Calculated properties

GeSi2N4 [Pm], C substituting for N (site 3 of 8), 6.25% C by PBE -> total magnetic moment per cell 1 μ_B, maximum local spin moment 0.356 μ_B
Al3SbP2 [Cc], neutral P vacancy (site 2 of 2), 36-atom simulation cell by r2SCAN -> average outward breathing displacement of the defect's nearest neighbours -0.153 Å, maximum host-atom displacement Δr_max 0.531 Å
ilmenite-type MgGeO3 [R-3], (0001)-oriented surface, slab thickness = 4.6 Å by rigid-ion Morse (force field) -> surface energy γ 1.2 J m⁻²
InGaZnO4 [R3m], (11-20) surface, 6.6 Å film by PBEsol+D3(BJ) -> electron affinity χ 4.7 eV
Bi4SSe3Te2 [C2/m], sheet, 2 layers by PBE0@PBE -> ionisation energy 5.7 eV
YMoSe3 [P3m1] by PBE+D3(BJ) -> formation energy from the elements -0.8 eV atom⁻¹
Y2ScGaAlN5 [Cm] by LAK (remark: doubtful: it includes the strain energy of another functional's geometry) -> ΔE_mix vs. Cm Y2Sc2AlN5 and Cm Y2Ga2AlN5 29.30 meV atom⁻¹
PtPdGeSi [P21/m], (010) surface, 5.4 Å film by LDA -> electron work function 4.8 eV